Relaxed structures from a DFT study of the reaction Si-H* + Ti(NMe2)4 → Si-Ti(NMe2)3* + HNMe2 (ligand exchange on a hydrogen-ended surface) on Si0.5Ge0.5(100)-(2×1), with one H on each dimer atom

They can include metastable forms and reference structures, such as a clean host or a free molecule. Learned potentials proposed many of the starting structures, and made any amorphous part.

A slab (C8Ge28H48N4Si28Ti), relaxed in r2SCAN+rVV10 with the first 32 atoms held:
117
Lattice="11.0667 0 0 0 11.0667 0 0 0 30" pbc="T T F"
H 3.598 0.842 6.015
H 9.121 0.841 6.005
H 4.704 1.916 6.021
H 10.257 1.954 6.036
H 0.807 3.582 6.037
H 6.372 3.599 6.016
H 1.93 4.685 6.029
H 7.483 4.721 6.046
H 9.133 6.326 6.044
H 3.584 6.371 6
H 4.724 7.489 6.036
H 10.237 7.505 6.044
H 0.831 9.102 6.049
H 6.342 9.119 6.042
H 1.928 10.234 6.016
H 7.467 10.225 6.018
Ge 2.767 0 6.959
Ge 8.3 0 6.959
Si 0 2.767 6.959
Ge 5.533 2.767 6.959
Ge 2.767 5.533 6.959
Si 8.3 5.533 6.959
Si 0 8.3 6.959
Si 5.533 8.3 6.959
Si 1.383 1.383 8.343
Ge 6.917 1.383 8.343
Si 4.15 4.15 8.343
Ge 9.683 4.15 8.343
Si 1.383 6.917 8.343
Si 6.917 6.917 8.343
Ge 4.15 9.683 8.343
Ge 9.683 9.683 8.343
Si 2.722 2.809 9.674
Si 0.052 5.513 9.704
Ge 5.532 5.534 9.72
Ge 2.752 8.278 9.742
Si 8.26 8.301 9.688
Si 5.549 11.047 9.714
Ge 11.065 0.046 9.76
Ge 8.334 2.74 9.786
Ge 4.114 1.385 10.981
Ge 9.669 6.9 10.989
Si 1.369 4.13 11.139
Si 6.934 4.163 11.056
Si 1.394 9.701 11.057
Si 9.719 1.401 11.23
Ge 4.158 6.916 11.221
Ge 6.907 9.664 11.165
Ge 5.53 2.778 12.357
Si 8.284 5.538 12.354
Ge 11.055 8.325 12.37
Si 2.767 11.06 12.354
Si 0.039 2.768 12.586
Ge 2.727 5.494 12.627
Si 5.535 8.302 12.633
Ge 8.344 11.056 12.626
Si 1.461 1.29 13.826
Si 6.99 6.836 13.83
Si 4.081 9.772 13.827
Ge 6.828 1.432 13.909
Ge 9.636 4.241 13.861
Ge 1.28 6.987 13.944
Si 9.779 9.613 13.914
Ge 4.231 4.076 13.954
Si 5.008 0.445 15.096
Ge 3.276 2.164 15.14
Ge 7.773 3.308 15.142
Si 6.083 5.072 15.105
Ge 8.784 7.789 15.113
Ge 2.265 8.888 15.121
Si 0.506 10.599 15.076
Si 10.51 6.06 15.152
H 5.364 0.034 16.487
H 5.785 5.483 16.508
H 8.323 8.167 16.529
H 0.167 11.014 16.471
H 2.88 2.484 16.589
H 8.139 2.939 16.588
H 10.841 5.68 16.557
H 2.679 8.577 16.567
H 10.554 3.298 16.844
H 3.261 4.929 16.793
H 2.091 6.198 17.188
H 1.042 2.992 17.641
C 2.979 5.675 17.553
H 3.8 6.408 17.608
H 10.899 8.408 17.673
C 11.045 3.145 17.819
H 10.626 2.218 18.242
H 8.86 4.794 18.197
H 9.789 7.218 18.371
C 10.571 7.937 18.618
H 4.192 3.557 18.674
N 10.85 4.263 18.703
N 2.718 5.055 18.833
H 2.009 8.785 18.776
C 9.467 4.484 19.063
H 10.119 8.735 19.229
N 0.598 7.296 19.297
C 3.867 4.359 19.355
H 9.004 3.578 19.483
H 4.727 5.036 19.483
Ti 1.003 5.439 19.58
C 1.643 8.232 19.655
H 9.386 5.275 19.819
H 2.5 7.71 20.095
H 3.635 3.914 20.323
H 1.292 8.974 20.388
H 0.738 2.955 21.055
N 1.072 4.989 21.439
C 0.892 3.629 21.899
H 1.364 6.933 22.171
H 1.771 3.276 22.459
C 1.26 5.91 22.536
H 0.025 3.54 22.571
H 2.16 5.664 23.12
H 0.408 5.888 23.231

A slab (C8Ge28H48N4Si28Ti), relaxed in r2SCAN+rVV10 with the first 32 atoms held:
117
Lattice="11.0667 0 0 0 11.0667 0 0 0 30" pbc="T T F"
H 3.598 0.842 6.015
H 9.121 0.841 6.005
H 4.704 1.916 6.021
H 10.257 1.954 6.036
H 0.807 3.582 6.037
H 6.372 3.599 6.016
H 1.93 4.685 6.029
H 7.483 4.721 6.046
H 9.133 6.326 6.044
H 3.584 6.371 6
H 4.724 7.489 6.036
H 10.237 7.505 6.044
H 0.831 9.102 6.049
H 6.342 9.119 6.042
H 1.928 10.234 6.016
H 7.467 10.225 6.018
Ge 2.767 0 6.959
Ge 8.3 0 6.959
Si 0 2.767 6.959
Ge 5.533 2.767 6.959
Ge 2.767 5.533 6.959
Si 8.3 5.533 6.959
Si 0 8.3 6.959
Si 5.533 8.3 6.959
Si 1.383 1.383 8.343
Ge 6.917 1.383 8.343
Si 4.15 4.15 8.343
Ge 9.683 4.15 8.343
Si 1.383 6.917 8.343
Si 6.917 6.917 8.343
Ge 4.15 9.683 8.343
Ge 9.683 9.683 8.343
Si 2.723 2.809 9.673
Si 0.05 5.514 9.705
Ge 5.532 5.534 9.719
Ge 2.753 8.278 9.742
Si 8.261 8.301 9.688
Si 5.551 11.046 9.714
Ge 11.065 0.045 9.76
Ge 8.333 2.74 9.787
Ge 4.116 1.386 10.979
Ge 9.667 6.901 10.992
Si 1.367 4.129 11.138
Si 6.933 4.164 11.056
Si 1.394 9.701 11.057
Si 9.718 1.399 11.229
Ge 4.16 6.917 11.22
Ge 6.91 9.664 11.168
Si 2.768 11.061 12.349
Ge 5.532 2.776 12.358
Si 8.278 5.54 12.356
Ge 11.056 8.325 12.372
Si 0.037 2.766 12.583
Ge 2.727 5.493 12.621
Si 5.538 8.301 12.634
Ge 8.347 11.056 12.633
Si 1.461 1.288 13.823
Si 6.986 6.835 13.841
Si 4.085 9.776 13.82
Ge 6.83 1.436 13.915
Ge 4.226 4.073 13.949
Ge 9.634 4.242 13.853
Ge 1.286 6.986 13.942
Si 9.783 9.61 13.922
Si 5.005 0.449 15.095
Ge 3.27 2.166 15.141
Ge 7.776 3.315 15.147
Si 6.067 5.072 15.114
Si 10.517 6.052 15.144
Ge 8.791 7.78 15.117
Ge 2.28 8.884 15.118
Si 0.517 10.596 15.079
H 5.357 0.032 16.485
H 5.721 5.484 16.508
H 8.352 8.14 16.545
H 0.182 11.019 16.472
H 2.862 2.482 16.587
H 8.171 2.939 16.583
H 10.819 5.663 16.552
H 2.726 8.566 16.554
H 0.228 3.301 16.76
H 2.096 4.969 17.342
H 10.929 8.451 17.342
C 0.071 3.199 17.849
H 8.424 5.616 17.949
H 1.132 7.347 17.886
H 10.082 2.982 18.019
H 0.661 2.327 18.171
C 0.371 8.047 18.235
C 1.856 4.712 18.389
H 7.389 4.273 18.455
N 0.458 4.39 18.559
H 2.503 3.87 18.675
H 0.885 8.896 18.713
C 7.875 5.197 18.801
H 8.924 8.754 18.769
H 2.138 5.567 19.014
H 7.078 5.91 19.064
N 10.512 7.403 19.128
C 9.491 8.311 19.602
Ti 10.553 5.571 19.716
N 8.765 4.945 19.915
H 9.928 9.145 20.174
H 8.783 7.792 20.253
H 7.62 3.408 20.795
C 8.083 4.373 21.05
H 0.831 3.48 21.219
H 7.276 5.03 21.411
N 0.291 5.494 21.448
H 8.783 4.212 21.869
C 0.913 4.287 21.949
H 11.001 7.489 21.979
H 1.981 4.443 22.169
C 0.401 6.589 22.383
H 1.452 6.825 22.608
H 0.438 3.95 22.882
H 10.978 6.351 23.339

A slab (C8Ge28H48N4Si28Ti), relaxed in r2SCAN+rVV10 with the first 32 atoms held:
117
Lattice="11.0667 0 0 0 11.0667 0 0 0 30" pbc="T T F"
H 3.598 0.842 6.015
H 9.121 0.841 6.005
H 4.704 1.916 6.021
H 10.257 1.954 6.036
H 0.807 3.582 6.037
H 6.372 3.599 6.016
H 1.93 4.685 6.029
H 7.483 4.721 6.046
H 9.133 6.326 6.044
H 3.584 6.371 6
H 4.724 7.489 6.036
H 10.237 7.505 6.044
H 0.831 9.102 6.049
H 6.342 9.119 6.042
H 1.928 10.234 6.016
H 7.467 10.225 6.018
Ge 2.767 0 6.959
Ge 8.3 0 6.959
Si 0 2.767 6.959
Ge 5.533 2.767 6.959
Ge 2.767 5.533 6.959
Si 8.3 5.533 6.959
Si 0 8.3 6.959
Si 5.533 8.3 6.959
Si 1.383 1.383 8.343
Ge 6.917 1.383 8.343
Si 4.15 4.15 8.343
Ge 9.683 4.15 8.343
Si 1.383 6.917 8.343
Si 6.917 6.917 8.343
Ge 4.15 9.683 8.343
Ge 9.683 9.683 8.343
Si 2.727 2.806 9.675
Si 0.052 5.513 9.7
Ge 5.534 5.533 9.722
Ge 2.756 8.276 9.741
Si 8.256 8.304 9.688
Si 5.549 11.047 9.714
Ge 11.064 0.046 9.759
Ge 8.33 2.741 9.787
Ge 4.121 1.384 10.988
Ge 9.665 6.899 10.98
Si 1.371 4.131 11.132
Si 6.932 4.163 11.065
Si 1.397 9.701 11.052
Si 9.711 1.397 11.228
Ge 4.167 6.92 11.223
Ge 6.9 9.665 11.171
Ge 5.533 2.776 12.375
Si 8.282 5.546 12.354
Ge 11.05 8.326 12.354
Si 2.771 11.051 12.354
Si 0.037 2.767 12.567
Ge 2.736 5.492 12.617
Ge 8.331 11.058 12.635
Si 5.537 8.305 12.65
Si 1.456 1.29 13.802
Ge 9.636 4.235 13.84
Si 6.994 6.835 13.848
Si 4.077 9.774 13.85
Ge 6.827 1.437 13.944
Ge 1.289 6.992 13.916
Si 9.773 9.605 13.903
Ge 4.23 4.081 13.963
Si 4.986 0.459 15.121
Ge 3.243 2.176 15.14
Si 6.081 5.076 15.121
Si 10.538 6.042 15.12
Ge 8.81 7.774 15.121
Ge 2.237 8.894 15.118
Si 0.492 10.608 15.051
Ge 7.788 3.326 15.16
H 0.152 11.024 16.445
H 5.331 0.045 16.515
H 5.776 5.482 16.521
H 10.905 5.63 16.506
H 2.774 2.495 16.568
H 8.21 2.995 16.603
H 4.87 7.666 16.626
H 8.402 8.149 16.556
H 2.58 8.58 16.579
H 5.678 2.679 17.373
H 6.297 8.023 17.609
H 4.47 3.934 17.699
H 3.067 6.224 17.653
C 5.22 7.859 17.656
H 4.736 8.794 17.981
C 5.16 3.236 18.174
H 9.579 6.54 18.269
N 4.908 6.761 18.535
C 3.487 6.519 18.629
H 4.567 2.495 18.735
H 9.011 4.94 18.763
N 6.082 3.935 19.023
H 2.939 7.414 18.96
H 8.362 8.539 19.038
H 7.623 2.486 19.092
C 9.131 5.973 19.097
H 3.273 5.715 19.339
N 7.859 6.535 19.479
Ti 6.132 5.747 19.615
C 6.957 3.05 19.762
H 9.852 5.987 19.928
C 7.955 7.928 19.858
H 6.967 8.333 20.105
H 6.388 2.322 20.36
H 7.589 3.62 20.452
H 8.605 8.073 20.734
H 4.239 4.038 21.055
N 5.495 5.677 21.435
C 4.476 4.742 21.856
H 3.543 5.254 22.142
H 6.654 7.257 22.192
C 5.854 6.582 22.501
H 4.802 4.158 22.73
H 4.999 7.198 22.822
H 6.207 6.036 23.388

A slab (C8Ge28H48N4Si28Ti), relaxed in r2SCAN+rVV10 with the first 32 atoms held:
117
Lattice="11.0667 0 0 0 11.0667 0 0 0 30" pbc="T T F"
H 3.598 0.842 6.015
H 9.121 0.841 6.006
H 4.704 1.916 6.021
H 10.257 1.954 6.036
H 0.807 3.582 6.037
H 6.372 3.599 6.017
H 1.93 4.685 6.029
H 7.483 4.721 6.046
H 9.133 6.326 6.044
H 3.584 6.371 6
H 4.724 7.488 6.036
H 10.237 7.505 6.044
H 0.831 9.102 6.049
H 6.342 9.119 6.042
H 1.928 10.234 6.017
H 7.467 10.225 6.018
Ge 2.767 0 6.959
Ge 8.3 0 6.959
Si 0 2.767 6.959
Ge 5.533 2.767 6.959
Ge 2.767 5.533 6.959
Si 8.3 5.533 6.959
Si 0 8.3 6.959
Si 5.533 8.3 6.959
Si 1.383 1.383 8.343
Ge 6.917 1.383 8.343
Si 4.15 4.15 8.343
Ge 9.683 4.15 8.343
Si 1.383 6.917 8.343
Si 6.917 6.917 8.343
Ge 4.15 9.683 8.343
Ge 9.683 9.683 8.343
Si 2.726 2.807 9.675
Si 0.051 5.513 9.701
Ge 5.534 5.533 9.723
Ge 2.756 8.276 9.741
Si 8.257 8.304 9.688
Si 5.549 11.047 9.714
Ge 11.063 0.046 9.76
Ge 8.33 2.742 9.787
Ge 4.12 1.385 10.987
Ge 9.665 6.899 10.982
Si 1.371 4.13 11.134
Si 6.932 4.163 11.065
Si 1.398 9.701 11.051
Si 9.712 1.4 11.228
Ge 4.164 6.919 11.224
Ge 6.902 9.665 11.17
Ge 5.532 2.775 12.374
Si 8.281 5.547 12.356
Ge 11.055 8.324 12.354
Si 2.77 11.053 12.351
Si 0.036 2.768 12.572
Ge 2.733 5.492 12.62
Si 5.536 8.304 12.647
Ge 8.334 11.061 12.633
Si 1.455 1.288 13.805
Ge 9.637 4.241 13.846
Si 6.99 6.835 13.847
Si 4.079 9.775 13.842
Ge 6.826 1.436 13.942
Ge 1.286 6.99 13.925
Si 9.778 9.608 13.896
Ge 4.227 4.078 13.963
Si 4.987 0.455 15.12
Ge 3.244 2.172 15.142
Si 6.076 5.074 15.123
Si 10.526 6.053 15.133
Ge 8.802 7.788 15.112
Ge 2.249 8.89 15.118
Si 0.497 10.601 15.055
Ge 7.786 3.325 15.155
H 0.152 11.014 16.448
H 5.332 0.035 16.511
H 5.772 5.477 16.528
H 10.877 5.651 16.527
H 8.386 8.188 16.534
H 2.775 2.493 16.569
H 8.211 2.99 16.595
H 2.62 8.575 16.573
H 5.231 7.834 16.698
H 3.407 6.124 17.33
H 5.675 2.653 17.373
H 4.413 3.802 17.833
C 5.384 7.968 17.785
H 8.259 5.355 17.956
H 6.431 8.221 17.951
H 4.765 8.827 18.085
C 5.155 3.11 18.234
H 9.237 6.787 18.318
C 3.647 6.407 18.37
N 5.034 6.783 18.522
H 2.972 7.231 18.649
H 4.616 2.295 18.742
H 7.638 2.39 18.844
C 8.762 5.9 18.762
H 3.402 5.554 19.013
N 6.073 3.784 19.112
H 9.569 5.256 19.146
C 7.071 2.883 19.648
Ti 6.029 5.63 19.674
N 7.824 6.266 19.801
H 6.616 2.089 20.259
H 7.785 3.423 20.274
H 8.896 7.942 20.502
C 8.457 7.002 20.87
H 4.335 7.643 21.098
H 9.274 6.425 21.33
N 5.279 5.802 21.425
H 7.73 7.244 21.646
C 4.465 6.902 21.888
H 6.069 3.968 22.075
H 3.468 6.561 22.209
C 5.449 4.789 22.442
H 4.485 4.363 22.758
H 4.925 7.404 22.753
H 5.933 5.201 23.341

A slab (C6Ge28H41N3Si28Ti), relaxed in r2SCAN+rVV10 with the first 32 atoms held:
107
Lattice="11.0667 0 0 0 11.0667 0 0 0 30" pbc="T T F"
H 3.598 0.842 6.015
H 9.121 0.841 6.005
H 4.704 1.916 6.021
H 10.257 1.954 6.036
H 0.807 3.582 6.037
H 6.372 3.599 6.017
H 1.93 4.685 6.029
H 7.483 4.721 6.046
H 9.133 6.326 6.044
H 3.584 6.371 6
H 4.724 7.489 6.036
H 10.237 7.505 6.044
H 0.831 9.102 6.049
H 6.342 9.119 6.042
H 1.928 10.234 6.017
H 7.467 10.225 6.018
Ge 2.767 0 6.959
Ge 8.3 0 6.959
Si 0 2.767 6.959
Ge 5.533 2.767 6.959
Ge 2.767 5.533 6.959
Si 8.3 5.533 6.959
Si 0 8.3 6.959
Si 5.533 8.3 6.959
Si 1.383 1.383 8.343
Ge 6.917 1.383 8.343
Si 4.15 4.15 8.343
Ge 9.683 4.15 8.343
Si 1.383 6.917 8.343
Si 6.917 6.917 8.343
Ge 4.15 9.683 8.343
Ge 9.683 9.683 8.343
Si 2.72 2.813 9.671
Si 0.05 5.512 9.702
Ge 5.531 5.533 9.724
Ge 2.755 8.277 9.741
Si 8.264 8.3 9.686
Si 5.55 11.047 9.711
Ge 11.065 0.044 9.764
Ge 8.333 2.741 9.788
Ge 4.116 1.391 10.972
Ge 9.669 6.898 10.989
Si 1.363 4.129 11.139
Si 6.938 4.167 11.063
Si 1.395 9.693 11.059
Si 9.718 1.402 11.233
Ge 4.155 6.915 11.227
Ge 6.911 9.666 11.159
Si 2.767 -0.001 12.338
Ge 5.534 2.775 12.355
Si 8.286 5.545 12.364
Ge -0.001 8.302 12.375
Si 0.026 2.777 12.591
Ge 2.707 5.499 12.629
Si 5.548 8.303 12.625
Ge 8.346 11.052 12.629
Si 1.455 1.289 13.814
Si 6.999 6.849 13.843
Si 4.092 9.779 13.796
Ge 6.832 1.435 13.918
Ge 4.218 4.078 13.934
Ge 9.655 4.281 13.877
Si 9.781 9.589 13.901
Ge 1.241 6.944 13.984
Si 0.522 10.568 15.037
Si 5.002 0.445 15.087
Ge 3.273 2.164 15.122
Ge 7.766 3.338 15.126
Si 6.056 5.084 15.089
Ge 8.831 7.754 15.125
Ge 2.285 8.877 15.072
Si 10.55 5.988 15.338
H 5.339 0.03 16.483
H 5.722 5.481 16.494
H 8.335 8.234 16.504
H 2.734 8.687 16.531
H 0.206 10.916 16.454
H 2.863 2.48 16.569
H 0.491 3.007 16.643
H 8.096 3.02 16.594
H 10.139 1.96 16.736
C 10.874 2.505 17.343
H 3.072 6.355 17.282
H 1.535 7.134 17.646
H 0.4 1.769 17.904
Ti 10.917 5.178 17.867
C 2.281 6.431 18.04
H 8.287 5.58 18.085
N 10.236 3.465 18.217
H 3.466 4.044 18.256
N 1.675 5.146 18.31
H 8.133 7.278 18.538
H 8.54 2.311 18.686
C 8.57 6.32 18.844
C 2.583 4.193 18.893
H 2.714 6.88 18.946
H 2.091 3.23 19.028
N 10.014 6.412 18.965
C 9.345 2.871 19.18
H 10.097 8.405 19.63
H 9.885 2.168 19.829
H 8.897 3.641 19.808
H 8.108 6.019 19.795
H 2.938 4.541 19.874
C 10.44 7.403 19.92
H 0.46 7.419 19.996
H 10.031 7.192 20.918

A slab (C6Ge28H41N3Si28Ti), relaxed in r2SCAN+rVV10 with the first 32 atoms held:
107
Lattice="11.0667 0 0 0 11.0667 0 0 0 30" pbc="T T F"
H 3.598 0.842 6.015
H 9.121 0.841 6.005
H 4.704 1.916 6.021
H 10.257 1.954 6.036
H 0.807 3.582 6.037
H 6.372 3.599 6.017
H 1.93 4.685 6.029
H 7.483 4.721 6.046
H 9.133 6.326 6.044
H 3.584 6.371 6
H 4.724 7.489 6.036
H 10.237 7.505 6.044
H 0.831 9.102 6.049
H 6.342 9.119 6.042
H 1.928 10.234 6.017
H 7.467 10.225 6.018
Ge 2.767 0 6.959
Ge 8.3 0 6.959
Si 0 2.767 6.959
Ge 5.533 2.767 6.959
Ge 2.767 5.533 6.959
Si 8.3 5.533 6.959
Si 0 8.3 6.959
Si 5.533 8.3 6.959
Si 1.383 1.383 8.343
Ge 6.917 1.383 8.343
Si 4.15 4.15 8.343
Ge 9.683 4.15 8.343
Si 1.383 6.917 8.343
Si 6.917 6.917 8.343
Ge 4.15 9.683 8.343
Ge 9.683 9.683 8.343
Si 2.72 2.813 9.671
Si 0.05 5.512 9.702
Ge 5.532 5.533 9.724
Ge 2.755 8.277 9.741
Si 8.264 8.3 9.686
Si 5.55 11.047 9.711
Ge 11.065 0.044 9.764
Ge 8.333 2.741 9.788
Ge 4.116 1.391 10.971
Ge 9.669 6.898 10.989
Si 1.363 4.129 11.139
Si 6.939 4.167 11.063
Si 1.395 9.693 11.059
Si 9.718 1.402 11.233
Ge 4.156 6.915 11.227
Ge 6.912 9.666 11.159
Si 2.767 0 12.337
Ge 5.534 2.775 12.356
Si 8.286 5.545 12.364
Ge 0 8.303 12.375
Si 0.026 2.777 12.591
Ge 2.707 5.499 12.629
Si 5.549 8.303 12.625
Ge 8.346 11.052 12.629
Si 1.455 1.289 13.813
Si 7 6.848 13.843
Si 4.092 9.779 13.795
Ge 6.832 1.435 13.918
Ge 4.218 4.078 13.935
Ge 9.656 4.282 13.878
Si 9.782 9.589 13.901
Ge 1.241 6.945 13.984
Si 0.522 10.569 15.037
Si 5.003 0.443 15.087
Ge 3.273 2.162 15.122
Ge 7.767 3.338 15.126
Si 6.057 5.084 15.089
Ge 8.832 7.755 15.125
Ge 2.285 8.879 15.072
Si 10.551 5.988 15.339
H 5.343 0.024 16.481
H 5.722 5.482 16.494
H 8.335 8.236 16.503
H 2.736 8.692 16.53
H 0.205 10.92 16.453
H 2.861 2.477 16.569
H 8.096 3.02 16.595
H 0.491 3.007 16.651
H 10.134 1.968 16.75
H 3.078 6.34 17.252
C 10.872 2.512 17.354
H 1.552 7.132 17.63
H 0.394 1.776 17.919
Ti 10.926 5.19 17.869
C 2.298 6.427 18.019
H 8.299 5.616 18.103
N 10.238 3.481 18.224
H 3.471 4.039 18.236
N 1.686 5.148 18.305
H 8.158 7.317 18.548
H 8.537 2.338 18.701
C 2.595 4.191 18.88
C 8.594 6.359 18.854
H 2.744 6.879 18.917
H 2.099 3.231 19.021
N 10.04 6.444 18.958
C 9.348 2.894 19.191
H 10.137 8.443 19.609
H 9.885 2.188 19.839
H 8.906 3.667 19.82
H 8.143 6.066 19.813
H 2.96 4.538 19.857
C 10.481 7.441 19.901
H 0.503 7.454 19.961
H 10.086 7.238 20.906

A slab (C6Ge28H41N3Si28Ti), relaxed in r2SCAN+rVV10 with the first 32 atoms held:
107
Lattice="11.0667 0 0 0 11.0667 0 0 0 30" pbc="T T F"
H 3.598 0.842 6.015
H 9.121 0.841 6.005
H 4.704 1.916 6.021
H 10.257 1.954 6.036
H 0.807 3.582 6.037
H 6.372 3.599 6.017
H 1.93 4.685 6.029
H 7.483 4.721 6.046
H 9.133 6.326 6.044
H 3.584 6.371 6
H 4.724 7.489 6.036
H 10.237 7.505 6.044
H 0.831 9.102 6.049
H 6.342 9.119 6.042
H 1.928 10.234 6.017
H 7.467 10.225 6.018
Ge 2.767 0 6.959
Ge 8.3 0 6.959
Si 0 2.767 6.959
Ge 5.533 2.767 6.959
Ge 2.767 5.533 6.959
Si 8.3 5.533 6.959
Si 0 8.3 6.959
Si 5.533 8.3 6.959
Si 1.383 1.383 8.343
Ge 6.917 1.383 8.343
Si 4.15 4.15 8.343
Ge 9.683 4.15 8.343
Si 1.383 6.917 8.343
Si 6.917 6.917 8.343
Ge 4.15 9.683 8.343
Ge 9.683 9.683 8.343
Si 2.726 2.808 9.676
Si 0.048 5.514 9.707
Ge 5.531 5.533 9.721
Ge 2.759 8.273 9.737
Si 8.258 8.303 9.689
Si 5.55 11.043 9.717
Ge 11.064 0.046 9.757
Ge 8.33 2.746 9.784
Ge 4.122 1.386 10.985
Ge 9.654 6.897 10.994
Si 1.401 9.699 11.042
Si 1.374 4.133 11.138
Si 6.931 4.165 11.062
Si 9.714 1.404 11.22
Ge 4.161 6.916 11.225
Ge 6.901 9.656 11.176
Ge 11.063 8.322 12.348
Si 2.767 11.056 12.343
Ge 5.541 2.774 12.37
Si 8.252 5.554 12.372
Ge 8.337 0 12.619
Si 0.033 2.773 12.569
Ge 2.744 5.483 12.632
Si 5.538 8.285 12.657
Si 1.457 1.295 13.801
Ge 9.62 4.241 13.834
Si 4.08 9.774 13.823
Ge 6.844 1.444 13.939
Si 6.946 6.797 13.902
Ge 1.288 6.988 13.931
Si 9.785 9.618 13.874
Ge 4.281 4.1 13.966
Si 0.496 10.609 15.048
Si 4.997 0.452 15.09
Ge 3.27 2.18 15.105
Si 10.497 6.065 15.108
Ge 8.791 7.805 15.073
Ge 2.251 8.904 15.107
Ge 7.766 3.354 15.159
Si 6.027 5.104 15.315
H 2.109 4.954 16.434
H 0.147 11.015 16.445
H 5.326 0.034 16.49
H 10.782 5.675 16.522
H 8.463 8.227 16.511
H 2.841 2.462 16.555
H 8.29 2.96 16.557
H 3.299 6.251 16.574
H 2.646 8.608 16.566
C 2.647 5.583 17.157
H 5.172 2.612 17.748
H 1.912 6.216 17.674
Ti 5.235 5.244 17.873
H 6.835 2.12 18.082
N 3.427 4.786 18.077
H 6.938 8.399 18.085
H 7.492 6.73 18.201
H 1.981 3.28 18.356
C 5.97 2.65 18.5
N 5.428 6.997 18.53
H 4.535 8.901 18.47
C 6.797 7.459 18.633
N 6.299 4.025 18.839
C 2.637 3.942 18.936
H 3.462 7.572 18.951
C 4.477 7.959 19.032
H 5.619 2.096 19.382
H 8.298 3.699 19.413
H 3.284 3.328 19.563
H 1.993 4.547 19.59
H 7.085 7.628 19.681
C 7.364 4.124 19.806
H 7.545 5.166 20.072
H 4.675 8.19 20.088
H 7.114 3.576 20.725

A slab (C6Ge28H41N3Si28Ti), relaxed in r2SCAN+rVV10 with the first 32 atoms held:
107
Lattice="11.0667 0 0 0 11.0667 0 0 0 30" pbc="T T F"
H 3.598 0.842 6.015
H 9.121 0.841 6.006
H 4.704 1.916 6.021
H 10.257 1.954 6.036
H 0.807 3.582 6.037
H 6.372 3.599 6.017
H 1.93 4.685 6.029
H 7.483 4.721 6.046
H 9.133 6.326 6.044
H 3.584 6.371 6
H 4.724 7.488 6.036
H 10.237 7.505 6.044
H 0.831 9.102 6.049
H 6.342 9.119 6.042
H 1.928 10.234 6.017
H 7.467 10.225 6.018
Ge 2.767 0 6.959
Ge 8.3 0 6.959
Si 0 2.767 6.959
Ge 5.533 2.767 6.959
Ge 2.767 5.533 6.959
Si 8.3 5.533 6.959
Si 0 8.3 6.959
Si 5.533 8.3 6.959
Si 1.383 1.383 8.343
Ge 6.917 1.383 8.343
Si 4.15 4.15 8.343
Ge 9.683 4.15 8.343
Si 1.383 6.917 8.343
Si 6.917 6.917 8.343
Ge 4.15 9.683 8.343
Ge 9.683 9.683 8.343
Si 2.719 2.814 9.671
Si 0.049 5.512 9.702
Ge 5.531 5.533 9.724
Ge 2.755 8.277 9.741
Si 8.264 8.3 9.687
Si 5.55 11.047 9.711
Ge 11.064 0.043 9.764
Ge 8.332 2.74 9.788
Ge 4.116 1.391 10.971
Ge 9.669 6.898 10.99
Si 1.363 4.13 11.139
Si 6.938 4.167 11.063
Si 1.394 9.693 11.059
Si 9.717 1.402 11.233
Ge 4.155 6.915 11.227
Ge 6.911 9.666 11.159
Si 2.767 0 12.337
Ge 5.534 2.775 12.355
Si 8.286 5.545 12.364
Ge 0 8.302 12.376
Si 0.026 2.777 12.59
Ge 2.707 5.5 12.63
Si 5.548 8.303 12.625
Ge 8.346 11.051 12.629
Si 1.454 1.29 13.811
Si 6.999 6.849 13.844
Si 4.091 9.78 13.795
Ge 6.831 1.435 13.918
Ge 4.218 4.078 13.934
Ge 9.655 4.281 13.877
Si 9.781 9.588 13.901
Ge 1.24 6.944 13.987
Si 0.521 10.571 15.035
Si 5 0.445 15.086
Ge 3.271 2.164 15.12
Ge 7.767 3.337 15.125
Si 6.056 5.083 15.089
Ge 8.832 7.752 15.125
Ge 2.283 8.88 15.072
Si 10.549 5.984 15.341
H 5.337 0.031 16.482
H 5.722 5.48 16.494
H 8.335 8.237 16.501
H 2.735 8.695 16.531
H 0.205 10.924 16.451
H 2.859 2.48 16.567
H 8.099 3.02 16.593
H 0.49 2.99 16.674
H 10.128 1.956 16.77
H 3.062 6.345 17.231
C 10.865 2.501 17.375
H 1.527 7.126 17.6
H 0.38 1.765 17.948
Ti 10.917 5.183 17.869
C 2.279 6.431 17.997
H 8.301 5.566 18.104
N 10.228 3.476 18.235
H 3.47 4.046 18.225
N 1.68 5.148 18.29
H 8.128 7.279 18.487
H 8.515 2.341 18.697
C 8.582 6.341 18.827
C 2.596 4.201 18.871
N 10.026 6.458 18.928
H 2.72 6.895 18.891
H 2.106 3.239 19.023
C 9.322 2.898 19.194
H 10.088 8.481 19.499
H 8.876 3.676 19.813
H 2.963 4.56 19.843
H 8.135 6.074 19.796
C 10.447 7.497 19.833
H 9.849 2.194 19.854
H 0.468 7.531 19.895
H 10.052 7.328 20.844
